According to DFT (LDA), an InAlTe2(11-20) slab [R3m, #160] (10.1 Å film) has an E_vac − E_CBM of 4.6 eV.

At the DFT-HSE06 level, a Cs3F2Cl(10-10) slab [P-3m1, #164] (7.6 Å film) shows an E_vac − E_CBM of 1.1 eV.

At the HISS level, a free-standing 2D crystal of PdN2O6 shows an E_vac − E_CBM of 4.4 eV.

According to DFT-HSE06, a Sr2OsH6(1 1 0) slab [Fm-3m, #225] (5.3 Å film) has an E_vac − E_CBM of 1.5 eV.

According to DFT (LDA), a sheet of LaFAt2 [R3m] (1 layer) has an E_vac − E_CBM of 3.9 eV.

At the v2-sregTM level, an AcLaS4(0 1 0) slab [Cm, #8] (7.7 Å film) shows an E_vac − E_CBM of 2.8 eV.

According to HISS, a Sr3SSe2(11-20) slab [P-3m1, #164] (10.8 Å film) has an E_vac − E_CBM of 1.9 eV.

At the DFT-r2SCAN level, a Cs2MgCl4(1 0 0) slab [I4/mmm, #139] (7.6 Å film) shows an E_vac − E_CBM of 1.2 eV.

According to r2SCAN+SOC, a PdTeI(0 0 1) slab [P42/mmc, #131] (11.2 Å film) has an E_vac − E_CBM of 5.4 eV.

At the DFT-r2SCAN level, the (100) surface of SrGeV2O8 [C2/m] (8.4 Å film) shows an E_vac − E_CBM of 5.5 eV.

At the DFT-r2SCAN level, the (010) surface of Rb2AgCl7 [C2/m] (10.3 Å film) shows an E_vac − E_CBM of 6.3 eV.

According to DFT-r2SCAN, a KNa2VSe4(1 0 0) slab [I-42m, #121] (7.5 Å film) has an E_vac − E_CBM of 4.4 eV.